Computed values

Task: estimate the LC-ωPBE-D3(BJ)/SMD//B3LYP-D4 result for the rupture of the Si–N linkage of Si(NH₂)₃–NHSiF₃ (a molecular model of silicon nitride) by HF and H₃O⁺ acting together in water (3 further explicit waters, etchant at 1 mol/L, its parts already together, an alternative to the lowest path found, associative path) (remark: this method missed its lab check; ωB97M-V's Si-N barriers are far below those from measured etch rates).
Answer: Gibbs energy barrier at 25 °C (largest rise from the reactants or any minimum reached first) 91.5 kJ/mol

Q: What does LC-ωPBE-D3(BJ)/SMD//B3LYP-D4 give for the aqueous-phase reaction of two molecules of HF with the Si model cluster Si(OH)₃-SiH₃ that breaks the Si–Si bond (3 further explicit waters, etchant at 1 mol/L, its parts already together, associative path) (remark: this method missed its lab check)?
A: The Gibbs energy barrier at 25 °C (largest rise from the reactants or any minimum reached first) is 100.0 kJ/mol and the log10 of the Eyring rate per bond in s⁻¹ (25 °C, 1 mol/L of preassociated etchant) is -4.7.

Q: What does DLPNO-CCSD(T)/CBS//B3LYP-D4 plus ωB97M-V/SMD solvation give for the aqueous cleavage of the Ge-Si bond of GeH(SiH3)(OH)-SiH3 (a cluster model of SiGe) by water (3 further explicit waters, in pure water, a second alternative to the lowest path found, direct path with no adduct) (remark: this method missed its lab check; ωB97M-V's barriers for Ge and SiGe are far above those from measured etch rates)?
A: The Gibbs energy barrier at 25 °C (largest rise from the reactants or any minimum reached first) is 185.9 kJ/mol.

Task: estimate the ωB97M-V/C-PCM//B3LYP-D4 result for the aqueous cleavage of the B-O bond of [B(OH)3-OSiH3]⁻ (a cluster model of borosilicate glass) by HF2⁻ (3 further explicit waters, etchant at 1 mol/L, dissociative path) (remark: this method missed its lab check; continuum solvation is poor at so high a charge).
Answer: Gibbs energy barrier at 25 °C (largest rise from the reactants or any minimum reached first) 38.7 kJ/mol and log10 of the Eyring rate per bond in s⁻¹ (25 °C, 1 mol/L of etchant) 6.0

Task: estimate the r2SCAN-D4/SMD//B3LYP-D4 result for Si–N bond scission in aqueous Si(CH₃)₃-NHSiH₃, a molecular model of SiCN, by H2O with the aid of H₃PO₄ (3 further explicit waters, etchant at 1 mol/L, an alternative to the lowest path found, associative path) (remark: this method missed its lab check; ωB97M-V's Si-N barriers are far below those from measured etch rates).
Answer: Gibbs energy barrier at 25 °C (largest rise from the reactants or any minimum reached first) 54.0 kJ/mol

Q: What does DLPNO-CCSD(T)/CBS//B3LYP-D4 plus ωB97M-V/SMD solvation give for aqueous Si-C hydrolysis of low-k OSG (cluster model Si(CH₃)₃-CH₃) (3 further explicit waters, in pure water, dissociative path) (remark: this method missed its lab check)?
A: The Gibbs energy barrier at 25 °C (largest rise from the reactants or any minimum reached first) is 233.0 kJ/mol and the log10 of the Eyring rate per bond in s⁻¹ (25 °C, in pure water) is -28.0.

Q: What does ωB97M-V/C-PCM//B3LYP-D4 give for HF attack in aqueous solution that breaks the Si–Si bond of Si(OH)F-Si on a (100)-type edge of a ten-atom silicon cage passivated with hydrogen (3 further explicit waters, etchant at 1 mol/L, associative path) (remark: this method missed its lab check)?
A: The Gibbs energy barrier at 25 °C (largest rise from the reactants or any minimum reached first) is 66.1 kJ/mol and the log10 of the Eyring rate per bond in s⁻¹ (25 °C, 1 mol/L of etchant) is 1.2.

Q: What does r2SCAN-D4/SMD//B3LYP-D4 give for Si–C bond cleavage in the SiC or SiCO cluster model Si(OH)₃-CH₂SiH₃ by HF in aqueous solution (2 further explicit waters, etchant at 1 mol/L, dissociative path) (remark: this method missed its lab check)?
A: The Gibbs energy barrier at 25 °C (largest rise from the reactants or any minimum reached first) is 139.8 kJ/mol and the log10 of the Eyring rate per bond in s⁻¹ (25 °C, 1 mol/L of etchant) is -11.7.

Task: estimate the PBE0-D3(BJ)/SMD//B3LYP-D4 result for the aqueous cleavage of the Si-N bond of SiH3-NHSiH3 (a cluster model of hydrogen-rich nitride or polysilazane) by acid hydrolysis with H3O⁺ (3 further explicit waters, etchant at 1 mol/L, associative path) (remark: this method missed its lab check; rough, as its top isn't a saddle; ωB97M-V's Si-N barriers are far below those from measured etch rates).
Answer: Gibbs energy barrier at 25 °C (largest rise from the reactants or any minimum reached first) 38.2 kJ/mol and log10 of the Eyring rate per bond in s⁻¹ (25 °C, 1 mol/L of etchant) 6.1

Q: What does ωB97M-V/C-PCM//B3LYP-D4 give for the aqueous cleavage of the Ge-H bond of GeH3-H by HF (3 further explicit waters, etchant at 1 mol/L, direct path with no adduct) (remark: this method missed its lab check; ωB97M-V's barriers for Ge and SiGe are far above those from measured etch rates)?
A: The Gibbs energy barrier at 25 °C (largest rise from the reactants or any minimum reached first) is 149.4 kJ/mol and the log10 of the Eyring rate per bond in s⁻¹ (25 °C, 1 mol/L of etchant) is -13.4.

Q: What does r2SCAN-D4/SMD//B3LYP-D4 give for aqueous Si–N bond cleavage by HF and H₃O⁺ at a Si(OH)-NH corner site of the Si₄(NH)₆ cage model of silicon nitride (other corners H-terminated) (3 further explicit waters, etchant at 1 mol/L, its parts already together, direct path with no adduct) (remark: this method missed its lab check; ωB97M-V's Si-N barriers are far below those from measured etch rates)?
A: The Gibbs energy barrier at 25 °C (largest rise from the reactants or any minimum reached first) is 15.3 kJ/mol and the log10 of the Eyring rate per bond in s⁻¹ (25 °C, 1 mol/L of preassociated etchant) is 10.1.

Task: estimate the PBE0-D3(BJ)/SMD//B3LYP-D4 result for the rupture of the Si–N linkage of Si(NH₂)₃–N(SiH₃)₂ (a molecular model of silicon nitride) by HF and H₃O⁺ acting together in water (3 further explicit waters, etchant at 1 mol/L, its parts already together, associative path) (remark: this method missed its lab check; probably overstates the barrier, as another protonated group would leave first; ωB97M-V's Si-N barriers are far below those from measured etch rates).
Answer: Gibbs energy barrier at 25 °C (largest rise from the reactants or any minimum reached first) 75.9 kJ/mol and log10 of the Eyring rate per bond in s⁻¹ (25 °C, 1 mol/L of preassociated etchant) -0.5